r2SCAN gives orthorhombic Ba2NiIrIn4 intermetallic (Amm2) a Ba-5d N(EF) per eV per Ba atom of 0.40, a Ni-3d N(EF) per eV per Ni atom of 0.45, an Ir-5d N(EF) per eV per Ir atom of 0.59, an In-5s N(EF) per eV per In atom of 0.053 and an In-5p N(EF) per eV per In atom of 0.44. r²SCAN+U gives monoclinic Fe2O5Te (P21/c) a main component Vzz of the EFG tensor at Te of -45.5 ×10²¹ V/m² and a Te-site field-gradient asymmetry parameter of 0.26. r²SCAN+rVV10 predicts that tetragonal cesium thallium calcium chloride (Cs2TlCaCl5) (P4/mmm) has an electron effective mass in the ab plane of 0.48 mₑ. r2SCAN predicts that NaV2O6H (C2/c) has a formation energy from the elements of -2.23 eV/atom. r2SCAN gives tetragonal lutetium indium oxide (Lu5In3O) (I4/mcm) an intraband plasma frequency of 1.63 eV, a root-mean-square Fermi velocity of 3.46 ×10⁵ m/s, an electrical resistivity times electron MFP of 69.7 ×10⁻¹⁶ Ω m², a plasma frequency along the direction where it is lowest of 1.52 eV, a maximum Drude plasma frequency of 1.85 eV and an electrical resistivity times electron mean free path (ρ·λ) for transport along the best axis of 60.9 ×10⁻¹⁶ Ω m². r²SCAN+U+rVV10 gives rhombohedral manganese platinum oxide (Mn3PtO8) (R-3m) a rigidity modulus of 50.6 GPa, a tensile modulus of 125 GPa, a transverse contraction ratio of 0.24, a mass density of 6.24 g/cm^3, a bulk modulus of elasticity of 48.6 GPa and a universal anisotropy index (5G_V/GR + KV/KR − 6) of 9.6. r2SCAN predicts that monoclinic Ba3Zn2In3 intermetallic (C2/m) has an interband imaginary permittivity ε″ at 3 eV of 8.7 and an interband imaginary permittivity ε″ at 5 eV of 3.5. r2SCAN gives monoclinic potassium neodymium palladium oxide (KNdPdO3) (C2/m) an electron effective mass along the b axis of 0.18 mₑ, a conduction-band effective mass at 4° from the a axis of 12 mₑ and an electron m* at 4° relative to the a–b plane normal of 42 mₑ. r2SCAN gives tetragonal Ba2GeSi3Zn4 (P-4m2) a C_abs/V of a small sphere in water (400–700 nm) of 11 μm²/μm³ and a C_abs/V of a small sphere in water (700–1350 nm) of 6.9 μm²/μm³. r2SCAN gives orthorhombic Ag3Al intermetallic (Imm2) a N(EF) of 0.26 per eV per atom. r2SCAN gives orthorhombic vanadium aluminum antimonide (V6AlSb) (Amm2) a distance between nearest vanadium atoms of 2.48 Å, a shortest V–Al bond length of 2.61 Å and a shortest V–Sb bond length of 2.66 Å. r2SCAN predicts that Y3GaAl3 (Imm2) has an Y-4d N(EF) per eV per Y atom of 0.75, a Ga-4s N(EF) per eV per Ga atom of 0.013, a Ga-4p N(EF) per eV per Ga atom of 0.26 and an Al-3p N(EF) per eV per Al atom of 0.24.